DFT results

When Ni3Co2 (space group C2/c) is calculated with MACE-MPA-0 (machine-learned potential), the lowest optical phonon at the zone centre (negative if imaginary) is 137.4 cm⁻¹. When MgPbMn2Te4 (space group R3m) is calculated with PBEsol (remark: not the ground state), the net moment is 1.24 μB per atom.